AgNbTeO₆ in No. 163, holes by HSE06 with spin–orbit coupling => Seebeck coefficient (1e+18 cm⁻³ doping, 300 K) 664 μV K⁻¹, Seebeck coefficient (1e+19 cm⁻³ doping, 300 K) 467 μV K⁻¹, Seebeck coefficient (1e+20 cm⁻³ doping, 300 K) 273 μV K⁻¹, Seebeck coefficient (1e+21 cm⁻³ doping, 300 K) 113 μV K⁻¹
Lu₂Si₂O₇ in No. 14, holes by r2SCAN with spin–orbit coupling => Seebeck coefficient (1e+18 cm⁻³ doping, 300 K) 692 μV K⁻¹, Seebeck coefficient (1e+19 cm⁻³ doping, 300 K) 494 μV K⁻¹, Seebeck coefficient (1e+20 cm⁻³ doping, 300 K) 301 μV K⁻¹, Seebeck coefficient (1e+21 cm⁻³ doping, 300 K) 135 μV K⁻¹